| Crystal | Space group | Case | Theory | Result |
|---|---|---|---|---|
| Ti3Sn | Cmcm | - | BEEF-vdW | DOS near EF (about ±0.2 eV) 0.985 states/eV per atom |
| C40 Si2Ti | - | - | HSE | DOS near EF (about ±0.2 eV) 0.306 states/eV per atom |
| Nb4PdPt5 | P4/mmm, tetragonal | - | r2SCAN+SOC | DOS near EF (about ±0.2 eV) 0.612 states/eV per atom |
| Cu5Ta | P-62m, hexagonal | under uniaxial strain of +3% in the [0001] direction | r²SCAN | DOS near EF (about ±0.2 eV) 0.358 states/eV per atom; strain energy 7.937 meV atom⁻¹; σ_uniaxial (tensile > 0) 6.950 GPa |
| tetragonal BMo2 | - | under uniaxial strain of +1% in the [001] direction | HSE | DOS near EF (about ±0.2 eV) 0.466 states/eV per atom |
| CoGa5U | P4/mmm, tetragonal | (001) in-plane biaxial strain of +1.5%, no out-of-plane cell relaxation | DFT-LDA | DOS near EF (about ±0.2 eV) 0.642 states/eV per atom; strain energy 6.558 meV atom⁻¹; mean in-plane normal stress in the tension-positive convention 4.181 GPa |
| AlNb2 | I4/mmm, tetragonal | - | GGA-PBEsol | DOS near EF (about ±0.2 eV) 1.046 states/eV per atom; ⟨vF⟩ 2.879 10⁵ m/s; Hill-averaged shear modulus GH 55.81 GPa; isotropic Young's modulus in the Voigt–Reuss–Hill (VRH) scheme 149.9 GPa; stiffness matrix element C11 225.8 GPa; stiffness matrix element C12 146.4 GPa |
| B2 HfRu | Pm-3m | +3% uniaxial strain along [111] | LAK | DOS near EF (about ±0.2 eV) 0.155 states/eV per atom; ⟨vF⟩ 7.259 10⁵ m/s; strain energy 10.44 meV atom⁻¹; σ_uniaxial (tensile > 0) 6.355 GPa |
| AgFLaSb | P4/nmm, tetragonal | under uniaxial strain of -1% in the [001] direction | MS-B86bl | DOS near EF (about ±0.2 eV) 0.032 states/eV per atom |
| Mg2CdY3Cu3 | Amm2 | -2.25% biaxial strain in the (001) plane | HISS | DOS near EF (about ±0.2 eV) 0.603 states/eV per atom; strain energy 7.288 meV atom⁻¹; mean in-plane normal stress in the tension-positive convention -2.354 GPa |
| ordered YSi0.5Ge0.5 | Amm2, orthorhombic | - | MS1 | DOS near EF (about ±0.2 eV) 0.460 states/eV per atom; ⟨vF⟩ 4.848 10⁵ m/s |
| Fe5GaSi2 | I4/mmm, tetragonal | using the Fe5GaGe2 cell parameters | GGA-PBEsol | DOS near EF (about ±0.2 eV) 0.538 states/eV per atom; spin polarization around the Fermi energy 27.05 %; maximum spin magnetic moment on a single atom 2.388 μB; MAE (positive for easy axis) -0.008 meV atom⁻¹; magnetocrystalline anisotropy energy per unit volume (positive values favor an easy axis) -0.115 MJ/m³; orbital contribution to the magnetic moment of the most magnetic element 0.008 μB |
| CoIr2Zr | P4/mmm, tetragonal | ε_biax = -3.6% in the (100) plane | r²SCAN | DOS near EF (about ±0.2 eV) 0.789 states/eV per atom; ⟨vF⟩ 4.251 10⁵ m/s; strain energy 55.80 meV atom⁻¹; mean in-plane normal stress in the tension-positive convention -17.85 GPa |
| Ga5Ni2Pt2Ru | P4mm, tetragonal | - | r²SCAN | DOS near EF (about ±0.2 eV) 0.376 states/eV per atom |
| Ru3Ti5 | P4/mmm, tetragonal | - | WC | DOS near EF (about ±0.2 eV) 0.726 states/eV per atom |
| Al2Co4CrOs | R-3m, rhombohedral | - | AM05 | DOS near EF (about ±0.2 eV) 0.765 states/eV per atom; spin polarization around the Fermi energy 55.25 %; maximum spin magnetic moment on a single atom 1.900 μB |
| sudburyite (PdSb) | P63/mmc | - | WC | DOS near EF (about ±0.2 eV) 0.469 states/eV per atom; ⟨vF⟩ 7.606 10⁵ m/s |
| C3MoTaTi | P3m1, trigonal | - | GGA-PBEsol | DOS near EF (about ±0.2 eV) 0.392 states/eV per atom |
| B2FeIrSc | I-4m2, tetragonal | - | BLYP | DOS near EF (about ±0.2 eV) 0.700 states/eV per atom; spin polarization around the Fermi energy -40.50 %; maximum spin magnetic moment on a single atom 1.797 μB |
| Hf2Se4SnTe2 | C2/m, monoclinic | - | r2SCAN-L | DOS near EF (about ±0.2 eV) 0.197 states/eV per atom |
| Cr3Pd | Pm-3n, cubic | - | rSCAN | DOS near EF (about ±0.2 eV) 1.349 states/eV per atom |
| Ni3Pb4Pt2 | P3m1, trigonal | ε_biax = -2.25% in the (0001) plane | MS-B86bl | DOS near EF (about ±0.2 eV) 0.513 states/eV per atom |
| NiS2 | P63mc | - | HSE06+D3(BJ) | DOS near EF (about ±0.2 eV) 0.197 states/eV per atom; Hill-averaged shear modulus GH 36.02 GPa; isotropic Young's modulus in the Voigt–Reuss–Hill (VRH) scheme 91.36 GPa; stiffness matrix element C11 207.8 GPa; stiffness matrix element C12 81.11 GPa; stiffness matrix element C13 30.90 GPa |
| Sr2MgNbO6 | C2/m | -1.5% biaxial strain in the (001) plane | GGA-PBEsol | DOS near EF (about ±0.2 eV) 0.756 states/eV per atom; strain energy 4.568 meV atom⁻¹; mean in-plane normal stress in the tension-positive convention -3.499 GPa |
| C2CdInZr4 | P-6m2, hexagonal | - | WC | DOS near EF (about ±0.2 eV) 0.590 states/eV per atom |
| Ge2HfTaV2 | P4mm, tetragonal | - | LAK | DOS near EF (about ±0.2 eV) 0.352 states/eV per atom |
| PdIn | Pm-3m | +3.6% biaxial strain in the (110) plane, other dimensions held | r²SCAN | DOS near EF (about ±0.2 eV) 0.366 states/eV per atom; ⟨vF⟩ 9.866 10⁵ m/s; strain energy 36.00 meV atom⁻¹; mean in-plane normal stress in the tension-positive convention 8.301 GPa |
| TiReSe4 | P2/m | on the lattice of TiMnSe4 | r2SCAN+rVV10 | DOS near EF (about ±0.2 eV) 0.665 states/eV per atom |
| Bi2La2SSc4 | Cm, monoclinic | - | r²SCAN | DOS near EF (about ±0.2 eV) 0.940 states/eV per atom |
| CMn2Si2Ti2 | I4/mmm, tetragonal | - | HSE | DOS near EF (about ±0.2 eV) 0.356 states/eV per atom; spin polarization around the Fermi energy -30.49 %; maximum spin magnetic moment on a single atom 3.297 μB |
| Y2FeNiGe4 | Amm2 | - | r²SCAN | DOS near EF (about ±0.2 eV) 0.562 states/eV per atom; Hill-averaged shear modulus GH 34.60 GPa; isotropic Young's modulus in the Voigt–Reuss–Hill (VRH) scheme 93.98 GPa; Voigt-Reuss-Hill Poisson ratio ν_VRH 0.358; longitudinal wave speed cL in a polycrystal 4.786 km s⁻¹; polycrystalline shear wave velocity 2.250 km s⁻¹ |
| InTe4Zr2 | P2/m, monoclinic | - | HISS | DOS near EF (about ±0.2 eV) 0.332 states/eV per atom |